compound	space group	system	method	result
LaRu2GeSi	I4mm	+2.25% biaxial strain in the (001) plane	SCAN	density of states within about 0.2 eV of the Fermi level 0.426 states/eV per atom
Mn2Ni4PtPd	Pmmm, orthorhombic	+2.25% (001) biaxial strain	DFT-PBEsol	density of states within about 0.2 eV of the Fermi level 0.997 states/eV per atom; spin polarisation near the Fermi level 7.43 %; largest spin moment on one atom 3.382 μB; energy relative to the unstrained cell 8.894 meV/atom; mean in-plane stress, positive in tension 5.211 GPa
Mg7Pb	P-6m2, hexagonal	-	DFT-HSE06	density of states within about 0.2 eV of the Fermi level 0.296 states/eV per atom
φ-AgIn2	I4/mcm	+0.5% uniaxial strain along [110]	DFT-r2SCAN	density of states within about 0.2 eV of the Fermi level 0.380 states/eV per atom
In4NSb3	R3m	at 1.5 GPa	DFT-PBEsol	density of states within about 0.2 eV of the Fermi level 0.207 states/eV per atom
CdCu4S5	I-4	-	DFT-HSE06	density of states within about 0.2 eV of the Fermi level 0.501 states/eV per atom
Ba2CoCuN	P4/mmm, tetragonal	-	DFT-r2SCAN	density of states within about 0.2 eV of the Fermi level 0.453 states/eV per atom
Ta2AlC MAX phase	P63/mmc	-	WC	density of states within about 0.2 eV of the Fermi level 0.345 states/eV per atom